First-principles data

Q: What does DFT-PBEsol give for CsPbI2Br (space group Pmmm) (P21/m before relaxation)?
A: The energy relative to the Pmmm structure is -0.24 meV/atom.

Task: estimate the DFT (LDA) result for Pb2SSe (space group R-3m) (remark: doubtful: it includes the strain energy of another functional's geometry).
Answer: energy relative to the Pmmm structure -7.29 meV/atom

Task: estimate the LAK result for MnCo3 (space group Pm-3m) (remark: not the ground state; doubtful: it includes the strain energy of another functional's geometry).
Answer: energy relative to the Pmmm structure 662.2 meV/atom

Q: What does PBE+D3 give for ordered Mg0.75Zn0.25O (space group P4/mmm)?
A: The energy relative to the Pmmm structure is 1.20 meV/atom.

Q: What does DFT (LDA) give for Cu3Al (space group P6_3/mmc) (remark: doubtful: it includes the strain energy of another functional's geometry)?
A: The energy relative to the Pmmm structure is -54.50 meV/atom.